HfTaSe4, two-dimensional crystal, -3% in-plane biaxial strain by PBEsol → density of electronic states g(E) within roughly 0.4 eV on either side of the Fermi level 0.363 states/eV per atom
K2Ba3Ca3 (No. 160) by LAK → density of electronic states g(E) within roughly 0.4 eV on either side of the Fermi level 1.363 states/eV per atom
SnPt2Se6 (No. 164), Se(Sn)^{0} center, supercell of 36 atoms by PBE → density of electronic states g(E) within roughly 0.4 eV on either side of the Fermi level 0.193 states/eV per atom
fcc Ag, Pd(Ag) center, 1 of 27 replaced by PBE (remark: doubtful) → density of electronic states g(E) within roughly 0.4 eV on either side of the Fermi level 0.259 states/eV per atom